DFT results

compound; space group; system; method; result
aluminum nitride; -; (H_{i} + H_{i}) complex, charge state 0, C_3v symmetry; PBEsol at r²SCAN's lattice; bond length r(H–H) in the defect center 0.765 Å
HfZrO4; Pc; interstitial H next to interstitial H, polar orthorhombic phase, Hf and Zr in alternate (001) planes, charge 0, C1 symmetry; r2SCAN; "bond length r(H–H) in the defect center 0.743 Å; total spin moment m_spin 0 Bohr magnetons"
2H-tungsten diselenide; -; (H_{i} + H_{i}) complex, 2H polytype, at the measured lattice, charge 0, Ci but nearly C2h symmetry; r2SCAN; "bond length r(H–H) in the defect center 0.747 Å; total spin moment m_spin 0 Bohr magnetons"